DFT results

Q: What does r²SCAN+rVV10//rev-vdW-DF2 give for the Langmuir–Hinshelwood step Si2H6* + F* → SiH3SiH2* + HF* on the (321) surface of Mo precovered with 10.8 F per nm² (lateral cell area: 1.11 nm²) (remark: the same calculation in rev-vdW-DF2 missed its lab check on clean surfaces' barriers; an adsorbed state may be short-lived; the barrier may be far too high, as the path may not begin at the reactant's lowest pose)?
A: The transition-state energy relative to the separately adsorbed products is 1.62 eV.

Q: What does RPBE//rev-vdW-DF2 give for nitrogen transfer to the surface (HCN* → CH* + N*) on Si-terminated TaSi2(10-12) with an initial Si adatom density of 7.9 nm⁻² (lateral cell area: 1.53 nm²) (remark: the surface itself rearranges)?
A: The transition-state energy relative to the separately adsorbed products is 2.01 eV.

Task: estimate the RPBE//rev-vdW-DF2 result for the reaction C6H6* → cyclo[CCHCHCHCHCH]* + H* on Si-terminated Mo3Si(110) precovered with 17.7 Si per nm² (lateral cell area: 1.35 nm²) (remark: the surface itself rearranges; the layer rearranges into a lower form than its reference; the search may have missed a lower arrangement of the layer).
Answer: transition-state energy relative to the separately adsorbed products 1.28 eV